formula & symmetry & case & theory & remark & result \\
\hline
YS & Fm-3m & in the unit cell of LaS & r²SCAN & - & near-Fermi-level density of states (DOS, window half-width ≈ 0.2 eV) 0.539 states/eV per atom; avg. Fermi velocity vF 7.605 10⁵ m/s \\
Ca₂BiVO₆ & I4/m & - & GGA-PBE & - & computed lowest direct band-gap energy E_dir 0.694 eV \\
ZrHfO₄ & P4/mmm & in the unit cell of ZrTiO₄ & HSEsol & - & computed energy band gap 5.03 eV \\
PbCdTe₂ & R-3m & biaxially strained by +1% in the (11-20) plane & PET-OMAD-S (machine-learned potential) & - & strain energy 1.306 meV/atom; mean in-plane stress σ∥ (positive = tensile) 0.671 GPa \\
HgAl2S4 & Fd-3m & - & HSE & - & computed lowest direct band-gap energy E_dir 2.435 eV \\
WMo₃S₈ & Pmm2 & - & PBE+D3(BJ) & doubtful & electron effective mass m* 0.66 m_e \\
TiWO₅ & Amm2 & - & r²SCAN & doubtful: it includes the strain energy of another functional's geometry & formation energy per atom -2.62 eV per atom \\
Ga7AlP3As5 & Cm & - & GGA-PBE & - & lattice constant a 26.21 Å; lattice constant b 4.001 Å; lattice parameter c 6.920 Å; density 4.513 g/cm^3; mean nearest-neighbour distance 2.423 Å; lattice parameter β (conventional cell) 95.00 degrees \\